Computed values

Task: estimate the r²SCAN+SOC result for LaPt [Fm-3m].
Answer: density of states within about 0.2 eV of the Fermi energy 0.521 states/eV per atom and mean Fermi speed 7.014 10⁵ m/s

Q: What does BEEF-vdW give for Fe2Co5Ni2Si [P4/mmm]?
A: The density of states within about 0.2 eV of the Fermi energy is 1.054 states/eV per atom, the degree of spin polarisation around E_F is -59.53 % and the maximum local spin moment is 2.515 Bohr magnetons.